DFT results

We ran RPBE//r²SCAN+rVV10 on the etch step *W + *Cl → WCl(g) (the W is an adatom, and takes Cl from the terrace) on W(110) with its terrace covered by 0.9 Cl per nm² (lateral cell area of 1.13 nm²) (remark: not checked against measurements) and found that its E_rxn to the adsorbed product state is 0.20 eV and its reaction energy to the most stable adsorbed product state found is -0.30 eV. We ran r²SCAN+rVV10 on the band of the O-H stretch of hydrogen-bonded OH bonded to Si (one mode per cell) at the reacting site after the step O-H* + RuCp2 → O-Ru(C5H5)* + CpH on OH-terminated α-cristobalite SiO2(101) with 4.9 single Si-OH groups per nm² (lateral cell size 1.6 nm²) (remark: not checked against measurements; the product may have lower forms) and found that its IR intensity per cell with the field normal to the surface is 17 km/mol. When the reaction N-H* + WCl5 → N-WCl4* + HCl at a full inhibitor layer of acetylacetone (enol) (bound by Hacac + NH2* → C5H7O2* + NH3; 3.4 per nm²), less one molecule per cell, on a-Si3N4 with 4.3 NH2/nm² and 4.3 NH/nm² (lateral cell area: 1.16 nm²) is calculated with r²SCAN+rVV10 (remark: not checked against measurements; its edge-sharing tetrahedra may be unusually reactive; one patch of a glass that a learned potential made; the slab has a lower form), the energy of the separated products relative to the separated reactants is -0.44 eV. When the nitrogen interstitial in Si (silicon) (charge state +1, free-carrier scattering neglected, defect concentration 1 × 10²⁰ cm⁻³) is calculated with HSE06 (partly with r²SCAN force constants) + T-matrix and Boltzmann transport (remark: the same calculation in r2SCAN missed its lab check on dopants that give free carriers; from a small supercell, whose images affect the defect strongly), the lattice thermal conductivity at 300 K with defect scattering from force-constant changes only (defect mass neglected) is 81.1 W/(m K). When the reaction Ir(Me-amd)(CO)* → Ir(CO)* + Me-amd* on Ir(111) (Me-amd: N,N'-dimethylacetamidinate) is calculated with optB88-vdW//rev-vdW-DF2 (remark: the same calculation in rev-vdW-DF2 missed its lab check), the activation barrier relative to the adsorbed reactant is 0.19 eV. We ran ωB97M-V//r²SCAN+rVV10 on the reaction LaBr* + F* + SiBr4(g) → LaBr2* + SiFBr3(g) at a top La atom (originally bonded to 9 F) on LaF3(0001) surface (lateral cell area of 1.33 nm²) (remark: not checked against measurements) and found that its reaction energy of the ligand uptake step is -0.81 eV. We ran PBEsol ΔSCF on r²SCAN+rVV10 geometries on a Cl atom (bonded to 3 Ru of the surface) of reacted SiMeCl3 (split into CH3Cl2Si (on Ru) and Cl (on Ru)) on bare Ru(0001) (coverage 0.99 per nm²) (remark: its lab check passed, but had no case like this; other products may be lower) and found that its Cl 2p3/2 binding energy (referenced to the Fermi level, calibrated to one measured line) is 198.98 eV. When the gas-phase dissociation Ta(tBu)Cl4⁺ → TaCl4⁺ + tBu is calculated with ωB97M-V//ωB97X-D3(BJ) (remark: not checked against measurements), the E_diss at 0 K is 0.91 eV. When Al(C2H5)F2* → AlF2* + C2H5* on Al/Rh-terminated RhAl(110) is calculated with optB88-vdW//rev-vdW-DF2 (remark: this method puts whole depositions too far uphill), the reaction energy for separately adsorbed reactants and products is 0.22 eV. When the reaction MoOF4 → MoOF3* + F* at a full inhibitor layer of acetylacetone (enol) (bound by Hacac + OH* → C5H7O2* + H2O; 3.6 per nm²), less one molecule per cell, on a-Al2O3 with a surface OH coverage of 7.2 per nm² (lateral cell area: 1.11 nm²) is calculated with optB88-vdW//r²SCAN+rVV10 (remark: not checked against measurements; from a constrained structure, not a true saddle; one patch of a glass that a learned potential made; the slab has a lower form; the true top may be higher), the saddle-point energy relative to the isolated reactants is -0.93 eV, the reaction barrier from the adsorbed state is 0.30 eV and the transition-state energy difference between the inhibited and uninhibited surfaces (inhibited − uninhibited, each at its best site) is -0.39 eV. We ran PBEsol on rescaled r²SCAN geometries (VASP) on substitutional Al solute on the Ga site at a coherent (111) twin boundary in GaP (gallium phosphide) in No. 216 (rotational twin, defect charge q = 0) (remark: not checked against measurements) and found that its ΔE_seg (site adjacent to the fault plane, nearest position, negative = segregation favored) is 0.001 eV and its minimum segregation energy among sites near the fault, negative if attractive is -0.009 eV. When an O atom (bonded to 1 In and 2 Ga; 2.54 Å from the defect) at interstitial H (charge -1; as a hydroxyl; nearest metals In at 2.6 Å, In at 2.6 Å, In at 2.8 Å, Zn at 3.1 Å and In at 3.2 Å) in amorphous oxide with a metal composition of In:Ga:Zn = 2:2:1 is calculated with HSE06 on r²SCAN geometries (remark: such values missed their lab check; a learned potential made the glass; metals trap two of the electrons, and in HSE06 such forms are almost never as stable as charge +1; includes a lasting rearrangement of the glass), the nuclear quadrupole coupling constant C_Q of ¹⁷O is 5.15 MHz. We ran HISS + one-dimensional multiphonon theory with HSE06 coupling on a gold atom occupying a gallium lattice site in GaN (gallium nitride) (spin-polarized, total moment 3 μB at charge state +1 and 2 μB at charge state 0) (remark: such values missed their lab check badly, and real capture can be far faster) and found that its direct NMP hole capture cross section, 300 K, charge state 0 is 1.8e-16 cm². We ran HSE06-D3(BJ)//r²SCAN+rVV10 with a ωB97M-V cluster correction on the etch step (*Ge)GeF3 + HCl(g) → *GeH + GeClF3(g) (HCl breaking the last Ge-Ge back bond; once the site has reacted with 2 HF) on hydrogen-passivated Ge(100)-2×1 surface with one hydrogen atom on each dimer atom (periodic slab with a lateral area of 1.28 nm²) (remark: r2SCAN+rVV10 missed its lab check on barriers; other bonds change too) and found that its activation energy E_a with respect to the adsorbed reactant state is 2.06 eV and its ΔE_TS vs. isolated reactants is 1.78 eV. We ran PBEsol on Si_Al at the Σ5(310)[001] STGB in NiAl (CsCl structure) (1.29 solute atoms/nm²) (remark: not checked against measurements) and found that its segregation energy at the most favorable site relative to the corresponding bulk NiAl site, negative if segregating is -0.23 eV. We ran PBE0-D3(BJ)//ωB97X-D3(BJ) on the RuClBr + Cl⁺ + 2e⁻ channel in the electron ionization of gas-phase RuCl2Br (remark: not checked against measurements) and found that its thermochemical threshold at 0 K is 15.50 eV.